* Zr3IrRhAuZn3 (P3), substitutional silver on the iridium site, sublattice concentration 1/6: PET-OMat-S (machine-learned potential) ΔE_sub 1.63 eV
* Ca3AlO (calcium aluminum oxide) (Pm-3m), substitutional sodium on the calcium site, sublattice concentration 1/24: LDA (remark: doubtful: it includes the strain energy of another functional's geometry) ΔE_sub 1.26 eV
* stannite-type Cu2ZnGeTe4, substitutional vanadium on the zinc site, sublattice concentration 1/5: r²SCAN (remark: doubtful) ΔE_sub 0.64 eV
* Sb4O5Cl2 (P2_1/c), substitutional tellurium on the chlorine site, sublattice concentration 1/8: r²SCAN ΔE_sub 2.85 eV
* ZrNbSi2As2 (P4mm), Ti substituting for Zr, 1 in 4: r²SCAN-L (remark: doubtful: it includes the strain energy of another functional's geometry) ΔE_sub 0.56 eV
* AgPbAsS3 (P2_1/c), substitutional iodine on the sulfur site (3-fold site), sublattice concentration 1/12: LDA (remark: doubtful: it includes the strain energy of another functional's geometry) ΔE_sub 0.26 eV
* intermetallic Pd8Au3 (C2/m), substitutional platinum on the gold site (next to 12 Pd), sublattice concentration 1/9: HSE (remark: doubtful: the cells may differ in a second way, such as a distortion that only some of them made, so their differences needn't come from the stated change) ΔE_sub 0.35 eV
* BaZn2GeSi (I4mm), substitutional lanthanum on the barium site, sublattice concentration 1/5: SG4 ΔE_sub -0.32 eV
* intermetallic NiCu2In (P4/mmm), substitutional tin on the indium site, sublattice concentration 1/8: HSE ΔE_sub -0.15 eV
* intermetallic YAu4 (C2/m), substitutional cadmium on the gold site, sublattice concentration 1/24: r²SCAN+SOC (remark: doubtful: it includes the strain energy of another functional's geometry) ΔE_sub 0.14 eV
* HgGeSe (P3m1), Cd substituting for Hg, 1 in 9: rVV10 (remark: doubtful: it includes the strain energy of another functional's geometry) ΔE_sub 0.05 eV
* Mn5Si3-type Y5Si3, substitutional arsenic on the silicon site, sublattice concentration 1/12: HSE ΔE_sub -1.34 eV
* intermetallic LaY2Ga6 (P-31m), substitutional aluminum on the gallium site, sublattice concentration 1/18: HSE ΔE_sub 0.33 eV
* Ga4NAs2Sb (I-42m), substitutional carbon on the nitrogen site, sublattice concentration 1/4: r²SCAN ΔE_sub 1.91 eV
* Hf5Si3 (hafnium silicide) (P6_3/mcm), substitutional ruthenium on the silicon site, sublattice concentration 1/12: PET-OMat-S (machine-learned potential) ΔE_sub 1.15 eV
* Sn3Ge5Si4 (Cm), substitutional carbon on the germanium site (site 5 of 5), sublattice concentration 1/15: r²SCAN (remark: doubtful) ΔE_sub 1.98 eV